DFT results

r2SCAN+rVV10 run on La4GaPS2 (P2/m) finished: NN La–S separation = 2.97 Å, NN La–P separation = 2.99 Å, NN La–Ga separation = 3.03 Å
r2SCAN+rVV10 run on K₅AgO₂Te (P4/mmm) finished: NN Ag–O separation = 2.00 Å, NN K–O separation = 2.64 Å, NN K–Te separation = 3.58 Å
r²SCAN run on BaCa₄Si₃ (P4/mmm) finished: Si–Si nearest-neighbor distance = 2.43 Å, NN Ca–Si separation = 3.08 Å, NN Ba–Si separation = 3.75 Å
r²SCAN run on Sc₅Co₂IrIn₂ (P4/mbm) finished: NN Sc–Co separation = 2.53 Å, NN Sc–Ir separation = 2.79 Å, NN Co–In separation = 2.96 Å
r²SCAN run on CsCl-type NdZn finished: NN Nd–Zn separation = 3.18 Å
r²SCAN run on Sc₄Ru₅Al (P4/mmm) finished: NN Ru–Al separation = 2.64 Å, NN Sc–Ru separation = 2.75 Å
r²SCAN run on CaGaAl (P4/nmm) finished: NN Ga–Al separation = 2.69 Å, NN Ca–Ga separation = 3.10 Å
r²SCAN run on Sc2Co12Si7 (P-6) finished: NN Co–Si separation = 2.17 Å, NN Sc–Si separation = 2.82 Å
r²SCAN run on Hf₃Co₂Ir (Cmmm) finished: NN Hf–Co separation = 2.75 Å, NN Hf–Ir separation = 2.78 Å
r²SCAN run on NiCuZnGa (P4mm) finished: NN Ni–Ga separation = 2.45 Å, NN Ni–Zn separation = 2.51 Å, NN Cu–Zn separation = 2.54 Å
r²SCAN run on NiCo5Se8 (F-43m) finished: NN Ni–Se separation = 2.31 Å, NN Co–Se separation = 2.33 Å
r²SCAN run on ZrNi₄Au (F4̄3m) finished: Ni–Ni nearest-neighbor distance = 2.39 Å, NN Ni–Au separation = 2.81 Å, NN Zr–Ni separation = 2.81 Å
r²SCAN run on La₄Ag₂GaAl (R3̄m) finished: NN La–Ag separation = 3.22 Å, NN La–Ga separation = 3.23 Å, NN La–Al separation = 3.34 Å
r²SCAN run on La₃BN₃ (P4/mmm) finished: NN B–N separation = 1.40 Å, NN La–N separation = 2.42 Å
r²SCAN run on CaY(BO₃)₂ (R3̄) finished: NN B–O separation = 1.37 Å, NN Y–O separation = 2.27 Å, NN Ca–O separation = 2.37 Å
r2SCAN+rVV10 run on Rb₂TcBr₅F (I4mm) finished: NN Tc–F separation = 1.94 Å, NN Tc–Br separation = 2.50 Å, NN Rb–Br separation = 3.61 Å
r²SCAN run on K₃Zr(SO₄)F₅·H₂O (P2₁/c) finished: NN H–O separation = 0.97 Å, NN S–O separation = 1.46 Å, NN H–F separation = 1.81 Å, NN Zr–F separation = 2.01 Å, NN K–F separation = 2.57 Å
r2SCAN+rVV10 run on Cs2KIrI6 (Fm-3m) finished: NN Ir–I separation = 2.68 Å, NN K–I separation = 3.26 Å, NN Cs–I separation = 4.21 Å
r2SCAN+U run on CuGeO₃ (Pbam) finished: NN Ge–O separation = 1.74 Å, NN Cu–O separation = 1.94 Å
r²SCAN run on Y2Rh2Ga (Immm) finished: NN Rh–Ga separation = 2.55 Å, NN Y–Rh separation = 2.91 Å
r²SCAN run on Ra3CaSn2O6 (P-3m1) finished: NN Sn–O separation = 2.03 Å, NN Ca–O separation = 2.33 Å, NN Ra–O separation = 2.91 Å
r²SCAN run on Sc₃GeTe₂ (Fddd) finished: NN Sc–Ge separation = 2.71 Å, NN Sc–Te separation = 2.90 Å
r²SCAN run on ZrPtAg (I4mm) finished: NN Zr–Pt separation = 2.80 Å, NN Zr–Ag separation = 2.81 Å
r²SCAN run on K2ZnZr2F12·6H2O (P21/c) finished: NN O–H separation = 0.97 Å, NN H–F separation = 1.64 Å, NN Zr–F separation = 1.98 Å, NN Zn–O separation = 2.08 Å, NN K–F separation = 2.65 Å
r²SCAN run on Nb₃Rh (Fm3̄m) finished: Nb–Nb nearest-neighbor distance = 2.79 Å, NN Nb–Rh separation = 2.79 Å
r2SCAN+rVV10 run on Cs₃Re₃S₄I₄ (Fm3̄m) finished: NN Re–S separation = 2.41 Å, NN Re–I separation = 2.79 Å, NN Cs–S separation = 3.61 Å, NN S–I separation = 3.90 Å
r2SCAN+U run on Sr₂Mn(PO₄)(P₂O₇) (P2₁/c) finished: NN P–O separation = 1.49 Å, NN Mn–O separation = 1.91 Å, NN Sr–O separation = 2.40 Å
r²SCAN run on SrCo3Ge2 (P63/mmc) finished: NN Co–Ge separation = 2.35 Å, Co–Co nearest-neighbor distance = 2.46 Å, NN Sr–Ge separation = 3.14 Å
r2SCAN+rVV10 run on Na₅CeSe₄ (Immm) finished: NN Na–Se separation = 2.80 Å, NN Ce–Se separation = 2.99 Å
r²SCAN run on Ti3MnRu2 (P4/mmm) finished: NN Ti–Ru separation = 2.65 Å, NN Ti–Mn separation = 2.67 Å
r2SCAN+rVV10 run on BiGeTe₃ (P2₁/m) finished: NN Ge–Te separation = 2.71 Å, NN Bi–Te separation = 3.08 Å
r²SCAN run on VW4Mo4 (Fmmm) finished: NN V–Mo separation = 2.71 Å, W–W nearest-neighbor distance = 2.71 Å